Calculated properties

We ran DFT (r2SCAN) on SnGe₃Si₁₂ in #8 (biaxially strained by +2.4% in the (100) plane, cell otherwise fixed) and found that its theoretical VBM–CBM gap is 0.5 eV.

We ran PET-OMat-S (machine-learned potential) on VMoSi₄ (vanadium molybdenum silicide) in #65 and found that its lowest zone-centre optic mode frequency (negative when imaginary) is 189.5 cm^-1.